First-principles data

r²SCAN predicts that beta-brass (ZnCu) (Pm-3m, cubic) (remark: without LO-TO splitting) has a highest phonon wavenumber at q = 0 (without LO–TO splitting) of 208 1/cm.